crystal, symmetry, case, functional, remark, result
Ti3C2Si MAX phase, -, -, LDA, -, electronic density of states near the Fermi level (within about 0.4 eV) 0.297 states/eV per atom
Hf3Ti3C2N4, Cm, -, r2SCAN, -, electronic density of states near the Fermi level (within about 0.4 eV) 0.296 states/eV per atom
NaPd3O4, Pm-3n, "lead-on-sodium substitution (Pb_{Na}), substituted fraction x = 1/4", RPBE, -, electronic density of states near the Fermi level (within about 0.4 eV) 0.376 states/eV per atom
Nb8CN7, P-3m1, -, PBEsol, -, electronic density of states near the Fermi level (within about 0.4 eV) 0.273 states/eV per atom
TaSiC2, R3m, "boron-on-silicon substitution (B_{Si}), substituted fraction x = 1/7", PBE, doubtful, electronic density of states near the Fermi level (within about 0.4 eV) 0.342 states/eV per atom
TaN, P-3m1, "neutral vacant tantalum site (Va_{Ta}), 36-atom simulation cell", PBEsol, -, electronic density of states near the Fermi level (within about 0.4 eV) 0.309 states/eV per atom
Zn2Al5, C2/m, "indium-on-zinc substitution (In_{Zn}), +1.5% biaxial strain in the (001) plane (cubic {311}), 1 in 10 substituted", r2SCAN, -, electronic density of states near the Fermi level (within about 0.4 eV) 0.345 states/eV per atom
ordered Sn0.25Ge0.75, P63mc, "neutral vacant germanium site (Va_{Ge}) (next to 1 Ge and 3 Sn), 32-atom simulation cell", PBEsol, -, electronic density of states near the Fermi level (within about 0.4 eV) 0.222 states/eV per atom
HgReO3, Pm-3m, -, r2SCAN, -, electronic density of states near the Fermi level (within about 0.4 eV) 0.540 states/eV per atom; G_VRH 77.68 GPa; VRH Young's modulus 210.2 GPa; c11 367.4 GPa; c12 174.5 GPa; c44 67.19 GPa
Sr2RuNbO6, I4/m, "neutral vacant strontium site (Va_{Sr}), 30-atom simulation cell", MS2, -, electronic density of states near the Fermi level (within about 0.4 eV) 0.229 states/eV per atom; spin polarisation of the electronic states near the Fermi level -81.57 %; net spin magnetisation per cell 4.993 μ_B; highest spin magnetic moment among all atomic sites 1.238 μ_B
CoAgCu2, P3m1, "Fe substituting for Co, 11.1% Fe", r2SCAN, -, electronic density of states near the Fermi level (within about 0.4 eV) 0.450 states/eV per atom; spin polarisation of the electronic states near the Fermi level -36.49 %; net spin magnetisation per cell 18.01 μ_B; highest spin magnetic moment among all atomic sites 3.156 μ_B
Ti2SeS, Imm2, -, SCAN, -, electronic density of states near the Fermi level (within about 0.4 eV) 0.289 states/eV per atom
TaW2, Fmmm, "neutral tungsten on the tantalum site (W_{Ta}), -1.2% biaxial strain in the (001) plane (cubic {110}), 36-atom supercell", PBE, -, electronic density of states near the Fermi level (within about 0.4 eV) 0.458 states/eV per atom
ordered SnS1.25Te0.75, Cm, "aluminum-on-tin substitution (Al_{Sn}) (site 4 of 4), 25% Al doping", revTPSS, -, electronic density of states near the Fermi level (within about 0.4 eV) 0.277 states/eV per atom
PdAu, R-3m, "neutral palladium on the gold site (Pd_{Au}), 32-atom simulation cell", r2SCAN, doubtful, electronic density of states near the Fermi level (within about 0.4 eV) 0.663 states/eV per atom
Ba2TaSnO6, P4/mmm, "potassium-on-barium substitution (K_{Ba}), 25% K doping", r2SCAN, -, electronic density of states near the Fermi level (within about 0.4 eV) 0.081 states/eV per atom
TiCoNiSi6, P3m1, "neutral nickel on the cobalt site (Ni_{Co}), 36-atom simulation cell", rSCAN, -, electronic density of states near the Fermi level (within about 0.4 eV) 0.237 states/eV per atom
TiHfCN, P4mm, "zirconium-on-hafnium substitution (Zr_{Hf}) (next to 4 C and 2 N), 25% Zr doping", LDA, -, electronic density of states near the Fermi level (within about 0.4 eV) 0.269 states/eV per atom
Ta3AlSi2C5, Cm, -, PBEsol, -, electronic density of states near the Fermi level (within about 0.4 eV) 0.176 states/eV per atom
HfWZr4Ti2N8, I4/mmm, -, r2SCAN, -, electronic density of states near the Fermi level (within about 0.4 eV) 0.392 states/eV per atom
AcN, P63mc, -, r2SCAN, -, electronic density of states near the Fermi level (within about 0.4 eV) 0.047 states/eV per atom
LuScFe4O8, C2/m, -, PBEsol, not the ground state, electronic density of states near the Fermi level (within about 0.4 eV) 0.505 states/eV per atom; spin polarisation of the electronic states near the Fermi level -56.15 %; highest spin magnetic moment among all atomic sites 3.503 μ_B
ScTiN2, P4/mmm, -, r2SCAN, -, electronic density of states near the Fermi level (within about 0.4 eV) 0.287 states/eV per atom
CaZn5B2N6, I4/mmm, -, PBE, doubtful, electronic density of states near the Fermi level (within about 0.4 eV) 0.104 states/eV per atom
GeSi2C2Sn, P3m1, "gallium-on-germanium substitution (Ga_{Ge}), substituted fraction x = 1/4", PBE+D3(BJ), -, electronic density of states near the Fermi level (within about 0.4 eV) 0.124 states/eV per atom
TiTaO4, I41md, "manganese-on-titanium substitution (Mn_{Ti}), 25% Mn doping", PBE, doubtful, electronic density of states near the Fermi level (within about 0.4 eV) 0.293 states/eV per atom; spin polarisation of the electronic states near the Fermi level 56.56 %
Sr2SbVO6, Pm, -, revPBE, doubtful, electronic density of states near the Fermi level (within about 0.4 eV) 0.150 states/eV per atom
ordered Ge0.5Si4.5C2, Cm, "phosphorus-on-silicon substitution (P_{Si}) (site 4 of 9), substituted fraction x = 1/18", GFN1-xTB (tight binding), -, electronic density of states near the Fermi level (within about 0.4 eV) 0.189 states/eV per atom
Ti2C, Fd-3m, -, PBE, -, electronic density of states near the Fermi level (within about 0.4 eV) 0.545 states/eV per atom
LiSr4Mg, I422, -, PBE, -, electronic density of states near the Fermi level (within about 0.4 eV) 1.005 states/eV per atom
Ag2ZnSnO4, P-3m1, "magnesium-on-silver substitution (Mg_{Ag}), 25% Mg doping", PBEsol, "doubtful: the average over energy may be far from the value at the Fermi level itself, and can even change the other way", electronic density of states near the Fermi level (within about 0.4 eV) 0.451 states/eV per atom
TiTe2, -, "antimony-on-titanium substitution (Sb_{Ti}) in a sheet, 25% Sb doping", WC, -, electronic density of states near the Fermi level (within about 0.4 eV) 0.477 states/eV per atom